Computed values

DD-PBE0 on HSE06 geometries run on monoclinic ZrO2 (P2_1/c, No. 14), Cl_O-N_O, charge +3, spin 1/2, on the O site with 3 Zr at a mean 2.09 Å and the O site with 3 Zr at a mean 2.09 Å, about C1 symmetry, nucleus: Zr with 7 O at 2.03 to 2.28 Å, 3.1 Å from the atom with the most spin finished: e²qQ/h (⁹¹Zr) = -27.7 MHz, net spin within the atom's Voronoi cell = 0.011 electrons